Calculated properties

AcZn (space group Pm-3m), (110) facet
functional: RPBE
DFT-RPBE adsorption energy Ead of molecularly adsorbed N2: -0.63 eV

Zr2PdGa3 (space group Cm), (001) facet
functional: RPBE
DFT-RPBE adsorption energy Ead of molecularly adsorbed N2: -0.42 eV

La4Ir2Cl (space group R-3m), (0001) facet
functional: RPBE
DFT-RPBE adsorption energy Ead of molecularly adsorbed N2: -0.19 eV

AcHf2N3 (space group P6_3/mmc), (0001) facet
functional: RPBE
DFT-RPBE adsorption energy Ead of molecularly adsorbed N2: -0.54 eV

Y2CuSi3 (space group Fmmm), (111) surface
functional: RPBE
DFT-RPBE adsorption energy Ead of molecularly adsorbed N2: -0.20 eV

ScHf3Si4 (space group Pmm2), (001) facet
functional: RPBE
DFT-RPBE adsorption energy Ead of molecularly adsorbed N2: -0.39 eV

VW2MnB4 (space group Pmm2), (001) facet
functional: RPBE
DFT-RPBE adsorption energy Ead of molecularly adsorbed N2: -0.18 eV

Ca2Ag7 (space group Cmcm), (110) surface
functional: RPBE
DFT-RPBE adsorption energy Ead of molecularly adsorbed N2: -0.13 eV